{"compound": "ordered NiSi0.25Ge0.75", "space_group": "Pm", "method": "r²SCAN", "DOS near E_F (about ±0.4 eV) [states/eV per atom]": 0.297}
{"compound": "Bi2S3", "system": "sheet", "method": "r²SCAN+D3(BJ)", "remark": "doubtful: it includes the strain energy of another functional's geometry", "formation energy [eV atom⁻¹]": -0.4}
{"compound": "Fe2MnCoB4", "space_group": "Pm", "system": "1 + 1 superlattice", "method": "GGA-PBE", "formation energy [eV atom⁻¹]": -0.4}
{"compound": "ordered In0.5Ga0.5S", "space_group": "Pmn2_1", "method": "r²SCAN", "harmonic mean of the directional hole effective masses [m_e]": 0.497}
{"compound": "α-cristobalite AlPO4", "method": "GGA-PBE", "harmonic mean of the directional hole effective masses [m_e]": 2.622}
{"compound": "CoPdNi", "space_group": "P3m1", "method": "EAM (force field)", "mean atomic volume [Å^3/atom]": 13}
{"compound": "PbCl2", "system": "freestanding sheet", "method": "r²SCAN", "ionization energy [eV]": 7.7}
{"compound": "ordered GaTe0.5Se0.5", "system": "freestanding sheet, bilayer, 0° twist, Se at the hollow site", "method": "PBE+D3(BJ)", "bilayer E_bind per unit area [J/m²]": 0.297}
{"compound": "NbMo3", "space_group": "P4/mmm", "method": "GGA-PBE", "density [g/cm^3]": 9.714, "mean nearest-neighbor separation [Å]": 2.755, "lattice parameter a [Å]": 3.190, "lattice parameter c [Å]": 6.394, "mean nearest-neighbour (NN) distance of niobium for a coordination number of 8 [Å]": 2.785}
{"compound": "Ag2CuAl", "space_group": "P4/mmm", "method": "EAM (force field)", "mean atomic volume [Å^3/atom]": 16}
{"compound": "TaVC2", "space_group": "Imm2", "method": "revTPSS", "remark": "doubtful: it includes the strain energy of another functional's geometry", "formation energy [eV atom⁻¹]": -0.2}
{"compound": "LaYCF", "space_group": "R3m", "system": "1 + 1 superlattice", "method": "PET-MAD-S 1.6 (machine-learned potential)", "bulk modulus B_0 [GPa]": 74}
{"compound": "ordered InI0.5Br0.5", "space_group": "Amm2", "system": "1/1 SL", "method": "HSE06@PBE", "theoretical band gap E_g [eV]": 1.2}
{"compound": "Cd4TeSSe2", "space_group": "P3m1", "system": "1/1 SL", "method": "MACE-MPA-0 (machine-learned potential)", "formation energy [eV atom⁻¹]": -0.6}
{"compound": "BaNi2P2", "space_group": "I4/mmm", "method": "WC", "DOS near E_F (about ±0.4 eV) [states/eV per atom]": 0.725}
{"compound": "Zr2MoWN4", "space_group": "P-6m2", "system": "1/1 SL", "method": "PW91", "mean atomic volume [Å^3/atom]": 13}